{"formula": "HfO2 with the monoclinic P21/c structure, Ba acceptors on 3.12% of the cation sublattice, O-site vacancies (1.56%) providing charge compensation", "case": "-3% biaxial strain relative to the polar phase's (001) plane, lowest-energy orientation for this phase, one Hf31BaO63 SQS cell", "xc": "r2SCAN+rVV10", "mean Bader charge of Ba [e]": 1.52, "mean Bader charge of Hf [e]": 2.71, "mean Bader charge of O [e]": -1.35}